First-principles data

tetragonal CsBe4P3 in P4/mmm
functional: GAM
elastic Debye temperature: 450.4 K

PbF3 in Fm-3m, on the lattice of SnF3
functional: HSE06
computed smallest direct gap: 3.303 eV

tetragonal Ca3MgCu2 in P4/mmm
functional: PBEsol
lowest optical phonon at the zone centre (negative if imaginary): 71.58 cm⁻¹

monoclinic InBiO4 in P2/c, (001) biaxial strain, ε = +3%
functional: HSE06
volume: 13.4 Å³/atom

cubic LaYOs4 in F-43m
functional: vdW-DF-cx
remark: doubtful: it includes the strain energy of another functional's geometry
formation energy: -0.12 eV/atom

hexagonal TaNiP in P63/mmc
functional: SCAN
volume: 13.1 Å³/atom

cubic CaCu4In in F-43m
functional: PBEsol+D3(BJ)
formation energy: -0.20 eV/atom

tetragonal AgIn2Au in I4mm
functional: BEEF-vdW
volume: 24.0 Å³/atom

monoclinic Cs2SrSn2Se3S in Cm
functional: HSE06
formation energy: -1.17 eV/atom

tetragonal Na2HgSe2 in I4/mmm, (001) biaxial strain, ε = -1.6%
functional: HSE06
computed band gap: 1.90 eV

orthorhombic CsK2H2F in Immm
functional: r2SCAN
mean electronic relative permittivity: 2.426
long-wavelength refractive index (mean over directions): 1.558

trigonal SnPtS2Se2 in P-3m1, (0001) biaxial strain, ε = +1%
functional: rVV10
lowest optical phonon at the zone centre (negative if imaginary): 32.37 cm⁻¹